Relaxed structures from a DFT study of a free-standing 1.5 nm diameter [100] nanowire of Os2Al3 (I4/mmm); 40 atoms per repeat

They can include metastable forms, forms that only their symmetry keeps from distorting, and reference structures, such as a clean host or a free molecule. Many lattices were held, and may come from another functional.

A wire (24 Al and 16 Os atoms), relaxed in PBEsol:
40
Lattice="3.1061 0 0 0 26.3 0 0 -13.15 22.7765" pbc="T F F"
Al 1.553 8.361 4.841
Al 1.553 5.163 4.861
Os 0 6.767 6.048
Os 0 3.734 6.178
Os 0 9.791 6.155
Al 1.553 2.215 7.547
Al 1.553 11.3 7.53
Al 1.553 5.253 7.6
Al 1.553 8.275 7.59
Os 0 0.663 9.016
Os 0 12.786 9.036
Os 0 3.733 9.11
Os 0 6.768 9.084
Os 0 9.788 9.098
Al 1.553 -1.076 9.757
Al 1.553 2.158 10.318
Al 1.553 11.349 10.294
Al 1.553 5.236 10.377
Al 1.553 8.291 10.374
Al 0 13.012 11.562
Al 0 0.493 11.69
Al 0 3.675 11.841
Al 0 9.857 11.828
Al 0 6.769 11.863
Os 1.553 2.002 13
Os 1.553 11.549 12.955
Os 1.553 5.22 13.128
Os 1.553 8.326 13.122
Al 0 3.719 14.596
Al 0 6.783 14.628
Al 0 9.86 14.566
Al 0 0.945 14.726
Al 0 12.63 14.659
Os 1.553 2.307 16.089
Os 1.553 5.275 16.142
Os 1.553 8.323 16.128
Os 1.553 11.283 16.051
Al 0 3.721 17.403
Al 0 6.803 17.355
Al 0 9.891 17.382

A wire (24 Al and 16 Os atoms, net moment 0.1 μB), relaxed in r2SCAN:
40
Lattice="3.1061 0 0 0 26.3 0 0 -13.15 22.7765" pbc="T F F"
Al 1.553 8.366 4.85
Al 1.553 5.165 4.872
Os 0 6.771 6.036
Os 0 9.813 6.138
Os 0 3.719 6.157
Al 1.553 2.238 7.565
Al 1.553 5.25 7.593
Al 1.553 8.28 7.586
Al 1.553 11.279 7.557
Os 0 0.658 9.009
Os 0 12.797 9.036
Os 0 3.734 9.115
Os 0 6.767 9.081
Os 0 9.785 9.104
Al 1.553 -1.06 9.789
Al 1.553 2.161 10.31
Al 1.553 11.347 10.281
Al 1.553 5.245 10.374
Al 1.553 8.282 10.37
Al 0 12.977 11.56
Al 0 0.512 11.683
Al 0 3.681 11.837
Al 0 9.853 11.824
Al 0 6.769 11.87
Os 1.553 2.006 13.002
Os 1.553 11.545 12.961
Os 1.553 5.217 13.129
Os 1.553 8.329 13.123
Al 0 3.719 14.6
Al 0 6.78 14.633
Al 0 9.854 14.574
Al 0 12.636 14.648
Al 0 0.943 14.714
Os 1.553 2.276 16.097
Os 1.553 8.325 16.144
Os 1.553 11.317 16.055
Os 1.553 5.262 16.16
Al 0 6.8 17.343
Al 0 3.704 17.391
Al 0 9.898 17.359
